Computed values

Q: What does rev-vdW-DF2 on r2SCAN+rVV10 geometries give for the reaction La-O + NH3 → La-NH2 + H-O of one molecule with one La-O bond in glassy La2Hf2O7 (at a representative 2.55 Å La–O bond, with the attacked La coordinated by 8 O, and the leaving O by 1 Hf and 3 La at 101°, 111° and 115° to that bond) (remark: the same calculation in r2SCAN+rVV10 missed its lab check on reaction energies; a learned potential made the glass; other bonds change too; the search is unsure in glasses with a metal; the attacked bond doesn't fully break; includes a lasting rearrangement of the glass)?
A: The reaction energy (from the free gas and the empty glass, negative if favourable) is 1.37 eV.

Q: What does r2SCAN+rVV10//rev-vdW-DF2 give for the reaction MoCp2Cl* + AlH3Cl* → MoHCp2Cl* + AlH2Cl* on Mo(110) (remark: this method puts whole depositions too far uphill; an adsorbate's ring lies on the surface, and has nearly left its metal; a bond is so stretched that an adsorbate may be little more than its pieces)?
A: The reaction energy (each species adsorbed separately) is -0.52 eV.

Q: What does RPBE//r2SCAN+rVV10 give for the etch step *Zn + *SH + HCl(g) → *Zn-Cl + H2S(g) (HCl turning SH into H2S) on zinc-blende ZnS(110), with one H2S for each top Zn, a third of them split into SH and H (1.22 nm² cell) (remark: not checked against measurements; the product is barely a minimum; the reference surface relaxed to a lower form)?
A: The reaction energy (from the separated reactants to the adsorbed products, before desorption) is 0.53 eV.

Q: What does optB88-vdW//rev-vdW-DF2 give for the elementary step BHOC(CH3)(CHC(CH3)(O))(ads) → acac(ads) + BH(ads) on the Pt(111) surface (acac: acetylacetonate) (remark: not checked against measurements)?
A: The reaction energy (each species adsorbed separately) is 0.55 eV.

Q: What does RPBE//r2SCAN+rVV10 give for the ligand transfer F* + TiCl4 → Cl* + TiFCl3, which hands Cl to a top Ga atom (originally bonded to 3 F and 2 O; already with 2 Cl in place of as many F) on fluorinated beta-Ga2O3(010), 11.6 F/nm² (1.37 nm² supercell) (remark: not checked against measurements; the ligand ends on another atom; the surface is metastable, as it has a lower form)?
A: The reaction energy (from the separated reactants to the separated products) is -0.45 eV.

Q: What does rev-vdW-DF2 give for Al(N(CH3)2)Cl* → Al(N(CH3)2)* + Cl* on the Al-terminated D0_23-ZrAl3(110) surface (remark: this method puts whole depositions too far uphill)?
A: The reaction energy (each species adsorbed separately) is 0.42 eV.

Q: What does rev-vdW-DF2 give for the dissociation of adsorbed WOF4 into adsorbed WOF3 and F on O-covered, Si-terminated tetragonal WSi2(112) (12.1 O nm⁻²) (supercell area of 1.24 nm²) (remark: this method puts whole depositions too far uphill; the surface itself rearranges; an adsorbed state may be short-lived; it may split as it lands; the layer rearranges into a higher form than its reference, and a lower one may exist; may include a further rebuilding of the surface)?
A: The reaction energy (each species adsorbed separately) is -0.68 eV.

Q: What does rev-vdW-DF2//r2SCAN+rVV10 give for the reaction AsH3(g) + Cl* → AsH2* + HCl(g) (exchange with a surface group; the molecule's H atom bonds to the surface group's Cl atom, and the rest of the molecule stays on the surface) at a surface Ga atom on otherwise clean GaP(001)-2×4, mixed-dimer model (next to one H-capped P atom, supercell area 2.36 nm²) (remark: not checked against measurements)?
A: The reaction energy (from the separated reactants to the separated products) is 0.53 eV, the reaction energy (from the separated reactants to the adsorbed products, before desorption) is 0.23 eV and the desorption energy of the gaseous product is 0.30 eV.

Q: What does RPBE//rev-vdW-DF2 give for *(CH3)2NNH2 → *CH3N(CH2)NH2 + *H over Ni(111) (remark: not checked against measurements)?
A: The reaction energy (each species adsorbed separately) is 0.12 eV.

Q: What does rev-vdW-DF2 give for O2* dissociation to 2 O* on Ir(100) (remark: not checked against measurements)?
A: The reaction energy (each species adsorbed separately) is -2.23 eV.

Q: What does RPBE//rev-vdW-DF2 give for the reaction Al(iPr-amd)I2* → AlI2* + iPr-amd* on Al-terminated Ni2Al3(10-11) (iPr-amd: N,N'-diisopropylacetamidinate) (remark: this method puts whole depositions too far uphill)?
A: The reaction energy (each species adsorbed separately) is -1.24 eV.

Task: estimate the r2SCAN+rVV10 result for the etch step ClF3(g) → Cl (on 2 Mo) + 3 F (each on 1 Mo) (ClF3 breaking its Cl-F bond) on bare β-Mo2N(001) (1.44 nm² cell) (remark: not checked against measurements; its electronic state is in doubt; r2SCAN+rVV10's magnetism here may be an artefact; the surface is metastable, as it has a lower form).
Answer: reaction energy (from the separated reactants to the product) -13.24 eV

Task: estimate the optB88-vdW//rev-vdW-DF2 result for adsorbed CHNH2 → adsorbed CNH2 + adsorbed H on η2-CuAl(001) with Al/Cu termination, lattice axes labelled so that b < c < a (remark: not checked against measurements).
Answer: reaction energy (each species adsorbed separately) 0.91 eV

Q: What does r2SCAN+rVV10//rev-vdW-DF2 give for the reaction CO2* → CO* + O* on Ni-terminated δ-Ni2Si(100) (axes b < a < c) precovered with 5.7 CO per nm² (1.05 nm² cell) (remark: not checked against measurements)?
A: The reaction energy (each species adsorbed separately) is -0.88 eV.

Task: estimate the r2SCAN+rVV10//rev-vdW-DF2 result for the dissociation of adsorbed Hf(NH2)Br2 into adsorbed Hf(NH)Br2 and H on the Hf/N-terminated HfN(100) surface (remark: this method puts whole depositions too far uphill).
Answer: reaction energy (each species adsorbed separately) -0.46 eV

Q: What does r2SCAN+rVV10//rev-vdW-DF2 give for the reaction AlClF2* → AlClF* + F* on Al-terminated NiAl(100) (remark: this method puts whole depositions too far uphill)?
A: The reaction energy (each species adsorbed separately) is 0.18 eV.

Task: estimate the rev-vdW-DF2 result for SiHCl3* → SiHCl2* + Cl* on the Si-terminated tetragonal MoSi2(112) surface with 2.4 (CH3)3CN/nm² preadsorbed (supercell area of 1.65 nm²) (remark: not checked against measurements; the layer rearranges into a higher form than its reference, and a lower one may exist).
Answer: reaction energy (each species adsorbed separately) -0.78 eV

Q: What does RPBE//r2SCAN+rVV10 give for the etch step (*Si)SiI3 + I(g) → *Si• + SiI4(g) (I• breaking the last Si-Si back bond; once the site has reacted with 2 HI) on Si(111) with a full layer of H, one on each top Si atom (1.15 nm² supercell) (remark: not checked against measurements; other bonds change too; the path was followed in a higher electronic state; without the halogen atom's spin-orbit coupling)?
A: The reaction energy (from the separated reactants to the adsorbed products, before desorption) is -2.21 eV.

Q: What does r2SCAN+rVV10 give for the reaction Si-C + HCl → Si-Cl + H-C of one molecule with one Si-C bond in Si42C10O64 model of amorphous silicon oxycarbide containing 9 at.% carbon and no hydrogen (one representative site: d(Si–C) = 1.89 Å, attacked Si neighbors 2 O + 2 C, leaving C neighbors 4 Si, ∠Si–C–Si = 82°, 112°, 120° from this bond) (remark: this method missed its lab check on reaction energies; the glass is a bond-switching model)?
A: The reaction energy (from the free gas and the empty glass, negative if favourable) is 1.02 eV.

Q: What does rev-vdW-DF2 give for dissociation of adsorbed Al(CH3CH(CH2)CH3)2(EtCp) into Al(CH3CH(CH2)CH3)(EtCp) and CH3CH(CH2)CH3, both adsorbed, on Al/Ru-terminated RuAl(110) (remark: this method puts whole depositions too far uphill; an adsorbate's ring lies on the surface, and has nearly left its metal)?
A: The reaction energy (each species adsorbed separately) is -0.29 eV.

Q: What does r2SCAN+rVV10//rev-vdW-DF2 give for dissociation of adsorbed SiF3CH3 into SiF2CH3* and F* on Si-terminated Mo5Si3(110) (remark: not checked against measurements)?
A: The reaction energy (each species adsorbed separately) is -0.18 eV.

Task: estimate the r2SCAN+rVV10//rev-vdW-DF2 result for SiFCH3* → CH3* + SiF* on HfSi(210) (Si-term., b < c < a) (remark: not checked against measurements).
Answer: reaction energy (each species adsorbed separately) 1.04 eV

Q: What does HSE06-D3(BJ)//r2SCAN+rVV10 give for the reaction I* + H* → HI(g) (recombinative desorption) at the two atoms of one dimer (Ge-I and Ge-H) on hydrogen-passivated (2×1) reconstruction of the germanium (001) surface, outside the reaction site (2.56 nm² supercell) (remark: not checked against measurements)?
A: The reaction energy (to the separated products) is 2.51 eV.

Task: estimate the RPBE//r2SCAN+rVV10 result for the etch step (*O)SiF3 + *Si-F → *O-*Si + SiF4(g) (SiF4 leaving, with a neighbour's F; once the site has reacted with 2 HF) on amorphous SiO2 surface with 4.1 fluorine atoms per square nanometer (Si site with initial Si-F bond lengths of 1.56, 1.57 and 1.57 Å and Si-O of 1.60 Å, cleavage of the 1.60 Å bond, 1.45 nm² surface cell) (remark: not checked against measurements; one patch of a glass that a learned potential made; one site of one small amorphous model; the surface is metastable, as it has a lower form).
Answer: reaction energy (to the adsorbed products, before desorption) 1.98 eV